Computed values

With r2SCAN+rVV10, we obtain for Sc5As4Te (Immm) a modulus of rigidity (G) of 60 GPa and a Young's modulus of 147 GPa. With r²SCAN, we obtain for Ti3Ge (P63/mmc) (no spin) an E_f of -0.43 eV per atom. With anisotropic Eliashberg theory in r2SCAN, we obtain for MoRu3 (P63/mmc) a superconducting transition temperature from anisotropic Eliashberg theory in r2SCAN, including any correction for spin-orbit coupling of 8.2 K. Calculations on orthorhombic Ho1 O3 V1 (#62) with r2SCAN+DMFT at 600 K with no U on the anions, paramagnetic, from the conductivity under 0.5 eV (remark: as a metal, which may be false) yield a plasma energy from the DMFT conductivity integrated up to 0.5 eV of 0.47 eV. Calculations on rhombohedral Ca3 Mo1 O6 (#148) with r²SCAN yield a crystallographic density D_x of 3.76 g/cm³, an energy relative to competing phases of -4 meV/atom and a cohesive energy (E_coh) of 5.83 eV per atom. With r²SCAN, we obtain for the (010) surface plane of orthorhombic F1 Li1 O6 Sr1 Ta2 (#74) a surface energy γ of 1.53 J m-2. With r²SCAN, we obtain for trigonal Au2 Ga1 Mg3 (#164) an E_f of -0.45 eV per atom. Calculations on Rb2Ce2S5 (Cmce) with r2SCAN+rVV10 yield a volume of 26.3 Å3/atom. With r²SCAN, we obtain for tetragonal Al4 Fe3 Mn2 (#139) (spin-restricted) an E_f of -0.05 eV per atom. With r²SCAN, we obtain for rhombohedral Mo4 Ru1 (#166) an E_f of 0.12 eV per atom. Calculations on hexagonal zinc telluride (#186) with an optimally tuned hybrid (PBE-based, with a spin-orbit correction) yield a calculated direct–fundamental bandgap difference (optimally tuned hybrid functional) of 0.00 eV. With r2SCAN, initial state alone, we obtain for monoclinic Li2 N6 Nb1 Ti3 (#12) (element: Ti) a mean Ti 2p3/2 core-electron binding energy (CEBE) neglecting final-state effects of 454.83 eV and a range of initial-state Ti 2p3/2 binding energies across sites of 0.03 eV. With r²SCAN, we obtain for the (11-1) surface of Zr8C2N3 (C2/m) a WF of 3.32 eV. Calculations on cubic Al1 Ga3 P4 (#215) with HSE yield a magnetic moment per atom of 0.00 μB/atom. With r²SCAN, we obtain for HfZr2 (P6/mmm) an intermediate principal plasma energy normalized to the largest of 0.91, an integrated solar absorptance A_sol of an optically flat surface of 41 %, a light transmittance τ_v of a layer of thickness 200 nm under daylight illumination of 0.00 %, a localised surface plasmon Q factor (−ε_1/ε_2) for 555 nm light of 0.00, a reflectance at 555 nm of 55 % and a difference in %R between polarizations (λ = 555 nm) of 5 points. Calculations on dolomite-type MgSn(BO3)2 with HSE yield a lattice thermal conductivity κ_a at 300 K (Boltzmann transport, HSE06 hybrid functional) of 15.94 W m⁻¹ K⁻¹, a HSE06 phonon thermal conductivity in the b direction at 300 K from Boltzmann transport theory of 15.94 W m⁻¹ K⁻¹, a lattice part of the thermal conductivity parallel to c at 300 K (Boltzmann transport theory, HSE06 hybrid DFT) of 10.72 W m⁻¹ K⁻¹, a mean free path above which phonons carry half of the heat at 300 K (Boltzmann transport, HSE06) of 51.1 nm, a mean phonon thermal conductivity κ_ph at 300 K for isotopically pure material (Boltzmann transport, HSE06) of 14.84 W m⁻¹ K⁻¹ and a four-phonon scattering fraction for heat-carrying phonons at 300 K (BTE, HSE06) of 3.3 %.